DFT results

CCO_ads on rhodium (111)
functional: rev-vdW-DF2
net atoms-in-molecules (AIM) charge of the adsorbate: -0.33 e
work function change upon adsorption at one adsorbate per 1.01 nm²: 0.03 eV
highest unscaled harmonic adsorbate frequency ω_max: 2076 cm⁻¹

aniline adsorbed on bare CoSi2(111), ending in a Si-Co-Si trilayer, adsorbed as the whole molecule, 0.91 per square nanometre
functional: r2SCAN+rVV10
net QTAIM charge of the adsorbate: 0.00 e
adsorbate-induced work-function shift, Δφ: -1.22 eV

AlEt3 adsorbed on bare θ-TaN(0001), ending in Ta, adsorbed as the whole molecule, 1.12 per square nanometre
functional: r2SCAN+rVV10
remark: the surface is metastable, as it has a lower form; some Bader basins are ill defined
net QTAIM charge of the adsorbate: -0.61 e

hexafluorobutadiene adsorbed on bare W(110), adsorbed as the whole molecule, 0.88 per square nanometre
functional: r2SCAN+rVV10
remark: at best metastable, as a reacted form is lower in r2SCAN+rVV10
net QTAIM charge of the adsorbate: -1.78 e
adsorbate-induced work-function shift, Δφ: 0.36 eV

B adatom on Al-terminated RuAl(100)
functional: rev-vdW-DF2
net atoms-in-molecules (AIM) charge of the adsorbate: -2.22 e
work function change upon adsorption at one adsorbate per 1.07 nm²: 0.62 eV
highest unscaled harmonic adsorbate frequency ω_max: 500 cm⁻¹

MoO2(CH3)Br_ads on molybdenum (110)
functional: rev-vdW-DF2
net atoms-in-molecules (AIM) charge of the adsorbate: -2.29 e
work function change upon adsorption at one adsorbate per 1.12 nm²: -0.49 eV
highest unscaled harmonic adsorbate frequency ω_max: 3010 cm⁻¹

atomic hydrogen on the bare Cu(100) surface, 0.99 adsorbates per nm²
functional: r2SCAN+rVV10
net QTAIM charge of the adsorbate: -0.30 e
adsorbate-induced work-function shift, Δφ: 0.00 eV
modulus of the adsorbate's Hirshfeld-projected spin magnetic moment: 0.00 μ_B

CH4 adsorbed on a clean amorphous InGaZnO4 surface, adsorbed as the whole molecule, 0.86 per square nanometre
functional: r2SCAN+rVV10
remark: one small patch, and a learned potential made the glass
net QTAIM charge of the adsorbate: 0.04 e
adsorption-induced change in vacuum level, ΔE_vac: -0.34 eV

atomic H adsorbed on Al/Ni-terminated NiAl(110) precovered with 1.8 Ni(Cp) per nm², periodic surface cell of 1.64 square nanometres
functional: rev-vdW-DF2
net atoms-in-molecules (AIM) charge of the adsorbate: -0.42 e
ΔWF on adsorption: 0.00 eV
highest unscaled harmonic adsorbate frequency ω_max: 1093 cm⁻¹

adsorbed CH2C(CH2)NH on Ni–Si-terminated NiSi(010) (lattice constants ordered b < a < c)
functional: rev-vdW-DF2
net atoms-in-molecules (AIM) charge of the adsorbate: -1.27 e
work function change upon adsorption at one adsorbate per 1.16 nm²: -0.44 eV
highest unscaled harmonic adsorbate frequency ω_max: 3356 cm⁻¹

cyclo[C(CH3)(SiCl)CHCHCHCH] adsorbed on Sc/Si-terminated ScSi(010) (axes c < a < b)
functional: rev-vdW-DF2
remark: some starts fell apart, so it may be short-lived
net atoms-in-molecules (AIM) charge of the adsorbate: -1.67 e
work function change upon adsorption at one adsorbate per 1.16 nm²: 0.63 eV
highest unscaled harmonic adsorbate frequency ω_max: 3087 cm⁻¹

ClF3 on hydroxylated m-HfO2 (-111) with 2.3 on-top OH, 2.3 bridging OH and 2.3 co-adsorbed H2O molecules per nm², adsorbed as the whole molecule, 0.76 per square nanometre
functional: r2SCAN+rVV10
remark: partly dissociated, with a bond stretched by over 18%
net QTAIM charge of the adsorbate: -0.44 e
adsorption-induced change in vacuum level, ΔE_vac: 0.53 eV

CH2CC adsorbed on Al-terminated Al3Ti(110)
functional: rev-vdW-DF2
net atoms-in-molecules (AIM) charge of the adsorbate: -2.65 e
work function change upon adsorption at one adsorbate per 1.4 nm²: -0.11 eV
highest unscaled harmonic adsorbate frequency ω_max: 3037 cm⁻¹

BOC(CF3)(CHC(CF3)(O))* on Ir(111)
functional: rev-vdW-DF2
net atoms-in-molecules (AIM) charge of the adsorbate: -0.52 e
work function change upon adsorption at one adsorbate per 1.61 nm²: 0.31 eV
highest unscaled harmonic adsorbate frequency ω_max: 2951 cm⁻¹

CHCHC adsorption on Ni-terminated δ-Ni2Si(100), axes ordered b < a < c
functional: rev-vdW-DF2
net atoms-in-molecules (AIM) charge of the adsorbate: -1.60 e
work function change upon adsorption at one adsorbate per 1.05 nm²: -0.33 eV
highest unscaled harmonic adsorbate frequency ω_max: 3045 cm⁻¹

CH3OH adsorbed on Ru(0001) precovered with 1.3 (EtCp) per nm², 1.59 nm² cell
functional: rev-vdW-DF2
net atoms-in-molecules (AIM) charge of the adsorbate: -0.01 e
ΔWF on adsorption: -0.29 eV
highest unscaled harmonic adsorbate frequency ω_max: 3460 cm⁻¹

Pt(MeCp)Me3 adsorbed on Si0.5Ge0.5(100)-(2×1), with one Cl on each dimer atom, coverage 0.82 per nm², intact
functional: r2SCAN+rVV10
remark: one random arrangement of the alloy
net QTAIM charge of the adsorbate: 0.02 e
adsorption-induced change in vacuum level, ΔE_vac: -0.10 eV

WOCl4 adsorbed on Cl-terminated Si(100)-(2×1) with one Cl per dimer atom, adsorbed as the whole molecule, 0.85 per square nanometre
functional: r2SCAN+rVV10
net QTAIM charge of the adsorbate: -0.01 e
adsorption-induced change in vacuum level, ΔE_vac: 0.34 eV

trisilylamine adsorbed on 4H-SiC(0001), with one OH on each top Si atom, coverage 1.02 per nm², intact
functional: r2SCAN+rVV10
remark: an idealized termination
net QTAIM charge of the adsorbate: 0.03 e
adsorption-induced change in vacuum level, ΔE_vac: 0.05 eV

SiCl2 adsorbate on NH2/NH-terminated β-Si3N4(0001) (6.0 NH2 nm⁻², 6.0 NH nm⁻²), adsorbed as the whole molecule, 0.67 per square nanometre
functional: r2SCAN+rVV10
remark: at best metastable, as a reacted form is lower in r2SCAN+rVV10
net QTAIM charge of the adsorbate: -0.03 e
adsorption-induced change in vacuum level, ΔE_vac: 1.27 eV

H2S adsorbed on hydroxylated monoclinic ZrO2(-111), with 4.5 bridging OH per nm², coverage 0.75 per nm², intact
functional: r2SCAN+rVV10
remark: at best metastable, as a reacted form is lower in r2SCAN+rVV10
net QTAIM charge of the adsorbate: 0.03 e
adsorption-induced change in vacuum level, ΔE_vac: -0.04 eV

atomic F adsorbed on hydroxylated β-Ga2O3(010), with 5.8 terminal OH and 5.8 bridging OH per nm², 0.73 adsorbates per nm²
functional: r2SCAN+rVV10
remark: a bond of the surface opens
net QTAIM charge of the adsorbate: -0.78 e
adsorption-induced change in vacuum level, ΔE_vac: 0.17 eV
modulus of the adsorbate's Hirshfeld-projected spin magnetic moment: 0.00 μ_B

SiHOC(CH3)(CHC(CH3)(O)) adsorbed on Si-terminated IrSi(011) (axes b < a < c)
functional: rev-vdW-DF2
net atoms-in-molecules (AIM) charge of the adsorbate: -0.57 e
work function change upon adsorption at one adsorbate per 1.57 nm²: -0.12 eV
highest unscaled harmonic adsorbate frequency ω_max: 3063 cm⁻¹

ZnEt2 adsorbed on fluorinated rutile TiO2(110), with 5.2 terminal F and 5.2 bridging F per nm², coverage 0.87 per nm², intact
functional: r2SCAN+rVV10
remark: the program warned about an electronic state; the gap nearly closes, so it's sensitive to the cell and method; the surface is metastable, as it has a lower form; at best metastable, as a reacted form is lower in r2SCAN+rVV10
net QTAIM charge of the adsorbate: 0.88 e
adsorption-induced change in vacuum level, ΔE_vac: -1.56 eV
modulus of the adsorbate's Hirshfeld-projected spin magnetic moment: 0.98 μ_B